DFT results

DD-RSH-CAM run on zinc blende CdS (F-43m, No. 216), interstitial Cl atom (remark: a lower state may be missing; this method missed its lab check) finished: trap level Et − Ev (-1/+1) = 1.67 eV, trap depth Ec − Et (-1/+1) = 1.01 eV
rev-vdW-DF2 run on GaTe (monolayer, free-standing), defect: V_Ga (remark: such values missed their lab check) finished: trap level Et − Ev (0/+1) = -0.18 eV, donor ionization energy (0/+1) = 1.63 eV, defect level ε(+1/0) with respect to the vacuum level = -5.68 eV, acceptor ionization energy (-1/0) = 0.63 eV, trap depth Ec − Et (-1/0) = 0.83 eV, defect level ε(0/-1) with respect to the vacuum level = -4.87 eV
HSE06 run on cubic Y2O3, K replacing Y, Wyckoff 8a site, 6-fold coordinated by O, mean neighbour distance 2.28 Å (remark: the host's gap may be too narrow) finished: trap level Et − Ev (-1/+1) = 0.93 eV, trap depth Ec − Et (-1/+1) = 4.72 eV, trap level Et − Ev (-2/-1) = 1.11 eV, trap depth Ec − Et (-2/-1) = 4.54 eV
DD-RSH-CAM run on ordered Hf0.5Zr0.5O2 (P2_1, No. 4), H replacing O, ordered alloy, Wyckoff position 2a, neighbors: 2 Zr + 1 Hf + 1 O, mean distance 2.21 Å (remark: the carriers may be the host's own; a charge may not be stable; this method missed its lab check) finished: trap level Et − Ev (0/+1) = 5.66 eV, donor ionization energy (0/+1) = 1.08 eV, acceptor ionization energy (-1/0) = 5.67 eV, trap depth Ec − Et (-1/0) = 1.07 eV
HSE06 run on hexagonal La2O3 (P-3m1), vacancy of La next to a vacancy of O, in its lowest form at each charge (remark: the pair may not be bound; its two charges lie on unlike sites or axes; not checked against measurements) finished: trap level Et − Ev (-3/-2) = 4.99 eV, pressure dependence of the (-2/-3) level above EV, d(ET − EV)/dP = 57 meV/GPa, rate of change with pressure of EC − ET for the (-2/-3) level = -52 meV/GPa
r2SCAN+rVV10 run on antimony adatom on free-standing single-layer 1T-SnSe2 (remark: a shallow level, mostly set by the cell's size; depends on the cell's size; such values missed their lab check) finished: trap level Et − Ev (0/+1) = 0.76 eV, donor ionization energy (0/+1) = 0.34 eV, defect level ε(+1/0) with respect to the vacuum level = -5.57 eV
r2SCAN with HSE06 band edges run on ceria (CeO2) (Fm-3m), As on O's site (remark: r2SCAN misplaces the host's 4f levels; a lower state may be missing; the host's gap may be too narrow; this method missed its lab check) finished: trap level Et − Ev (+1/+3) = 2.58 eV, trap depth Ec − Et (+1/+3) = 1.05 eV
r²SCAN run on periclase (MgO), oxygen divacancy, lowest-energy structure taken separately for each charge (remark: the pair may not be bound; a doubtful electronic state; not checked against measurements) finished: trap level Et − Ev (+1/+2) = 2.59 eV, pressure dependence of the (+2/+1) level above EV, d(ET − EV)/dP = -15 meV/GPa, rate of change with pressure of EC − ET for the (+2/+1) level = 76 meV/GPa
HSE06 run on diamond cubic Si (Fd-3m), B on Si's site next to In on Si's site, in its lowest form at each charge (remark: the pair may not be bound) finished: trap level Et − Ev (-2/-1) = 0.63 eV, pressure dependence of the (-1/-2) level above EV, d(ET − EV)/dP = -7 meV/GPa, rate of change with pressure of EC − ET for the (-1/-2) level = -11 meV/GPa
HISS run on 4H-SiC (P6_3mc, No. 186), interstitial Rh atom, net magnetization 1 μB (q = 0), 0 μB (q = -1) (remark: this method missed its lab check) finished: acceptor ionization energy (-1/0) = 2.03 eV, trap depth Ec − Et (-1/0) = 1.65 eV
r2SCAN+rVV10 with HSE06 band edges run on ordered GeSe0.75S0.25 (P-1, No. 2), interstitial B atom, ordered alloy (remark: a lower state may be missing; a charge may not be stable) finished: trap level Et − Ev (+1/+3) = 0.28 eV, trap depth Ec − Et (+1/+3) = 1.18 eV, trap level Et − Ev (-2/-1) = 0.86 eV, trap depth Ec − Et (-2/-1) = 0.60 eV, trap level Et − Ev (-3/-2) = 1.05 eV, trap depth Ec − Et (-3/-2) = 0.40 eV
DD-r2SCAN run on monoclinic HfO2 (P21/c), Cd on Hf's site, in its lowest form at each charge (remark: not checked against measurements) finished: trap level Et − Ev (-2/0) = 1.64 eV, pressure dependence of the (0/-2) level above EV, d(ET − EV)/dP = 5 meV/GPa, rate of change with pressure of EC − ET for the (0/-2) level = 3 meV/GPa
r2SCAN with HSE06 band edges run on zinc-blende ZnSe (F-43m), Si on Se's site (remark: a charge may not be stable; an unsure finite-size correction; may be too deep; the host's gap may be too narrow) finished: trap level Et − Ev (+2/+4) = 0.20 eV, trap depth Ec − Et (+2/+4) = 2.22 eV
r2SCAN+rVV10 with HSE06 band edges run on tungstenite (WS2) (P6_3/mmc, No. 194), Sc replacing W (remark: less sure for a partly filled d or f shell; this method missed its lab check) finished: acceptor ionization energy (-1/0) = 0.12 eV, trap depth Ec − Et (-1/0) = 1.46 eV, trap level Et − Ev (-2/-1) = 1.00 eV, trap depth Ec − Et (-2/-1) = 0.58 eV
HISS run on β-Si3N4, P replacing Si, net magnetization 0 μB (q = +1), 1 μB (q = 0) (remark: one charge is never the lowest (negative U); this method missed its lab check) finished: trap level Et − Ev (0/+1) = 5.37 eV, donor ionization energy (0/+1) = 1.26 eV
r²SCAN run on one N atom replacing one O atom in a-InGaZnO4 at a reduced density of 4.75 g/cm³, site mean (remark: a learned potential made the glass; not checked against measurements, and a related check on crystals missed) finished: trap level Et − Ev (-1/+1) = 0.70 eV